Calculated properties

[PBEsol] diffusion of the interstitial C along the Σ5 (310)[001] symmetric tilt grain boundary in fluorite NiSi2 (remark: not checked against measurements): segregation energy from the same defect in bulk NiSi2 (negative if bound) = -2.19 eV